Calculated properties

Crystal, Functional, Result
kesterite Cu2ZnSnS4(001) covered by cubic LaAlO3(100), r2SCAN+rVV10, work of separation 1.50 J/m²; shortest distance across 2.03 Å; interface dipole -0.484 eV
La(111) on Ta2C(0001) (anti-CdI2 structure), r2SCAN+rVV10, work of separation 2.89 J/m²; work of adhesion (at most twice the metal's surface energy) 1.70 J/m²; contact angle 0 degrees; spacing 2.81 Å